First-principles data

Task: estimate the WC result for Zr₂N₂O (space group #139).
Answer: formation energy -2.38 eV atom⁻¹

Q: What does SCAN+rVV10 give for RbBaSrO6I (space group R3) (remark: doubtful: it includes the strain energy of another functional's geometry)?
A: The formation energy is -1.98 eV atom⁻¹.

Task: estimate the PBEsol result for BiSbIn₂O₆ (space group #31).
Answer: formation energy -1.40 eV atom⁻¹

Q: What does PBEsol give for Zr₃Pd₄As₄ (space group #121)?
A: The formation energy is -0.74 eV atom⁻¹.

Task: estimate the LDA result for TiInSb (space group #129).
Answer: formation energy -0.25 eV atom⁻¹

Q: What does LDA give for Mg₂HfZrPt₄ (space group #123)?
A: The formation energy is -0.99 eV atom⁻¹.

Task: estimate the HSE06 result for rhombohedral perovskite BiAlO₃.
Answer: formation energy -2.08 eV atom⁻¹

Task: estimate the LDA result for Cd₂SnPbBi₄ (space group #82).
Answer: formation energy 0.13 eV atom⁻¹

Q: What does SCAN give for LaPd2Al (space group P63/mmc)?
A: The formation energy is -1.00 eV atom⁻¹.

Task: estimate the MACE-MPA-0 (machine-learned potential) result for Nb2TiNi (space group P4mm).
Answer: formation energy -0.09 eV atom⁻¹

Task: estimate the r2SCAN result for ScVB₄ (space group #191).
Answer: formation energy -0.89 eV atom⁻¹

Task: estimate the r2SCAN result for Cr4Pd (space group Fmmm).
Answer: formation energy 0.36 eV atom⁻¹